Calculations on Ba4Bi2Sb2O11 [Pm] with r²SCAN yield a V/N of 16.5 Å³/atom.